Computed values

| Compound | Symmetry | System | Method | Calculated band gap with SOC (negative for band overlap) [eV] |
|---|---|---|---|---|
| FeSbSe | P21/c | temperature: 300, doping: 20 | r2SCAN's bands with HSE06's correction to the gap (with spin-orbit coupling) | 1.18 |
| HgNO2 | #14 | temperature: 300, doping: 20 | r2SCAN's bands with HSE06's correction to the gap (with spin-orbit coupling) | 3.19 |
| CuPt-ordered AlGaAs2 | - | temperature: 300, doping: 20 | r2SCAN's bands with HSE06's correction to the gap (with spin-orbit coupling) | 1.62 |
| InScTe3 | #36 | temperature: 300, doping: 20 | r2SCAN's bands with HSE06's correction to the gap (with spin-orbit coupling) | 0.90 |
| Hg2MgTe3 | #9 | temperature: 300, doping: 20 | r2SCAN's bands with HSE06's correction to the gap (with spin-orbit coupling) | 0.81 |